Task: estimate the the RPA on the bulk modulus (on r2SCAN's orbitals) result for Sc$_2$SnN (space group P6$_3$/mmc).
Answer: bulk modulus in the random-phase approximation 122 GPa

Task: estimate the HSE06 result for YScSi$_2$O$_7$ (space group P2/c).
Answer: computed band gap 6.61 eV